First-principles data

Calculations on chalcopyrite AgGaTe₂ with r2SCAN+D4 yield a unit-cell parameter a of 6.337 Å and a c of 12.060 Å. In experiments on it, a = 6.283, c = 11.94 Å (chalcopyrite).